First-principles data

Compound  Space group  Functional  Density [g/cm³]  Mean distance to the nearest neighbour [Å]  Lattice constant a [Å]  Mean distance from the Na site to its 12 nearest neighbours [Å]
NaPbI3  Pm-3m  DFT (PBEsol)  4.257  3.357  6.200  4.384